* ordered Cd0.5Hg0.5Te (P3m1): PET-MAD-S 1.6 (machine-learned potential) average volume per atom 35.4 Å3/atom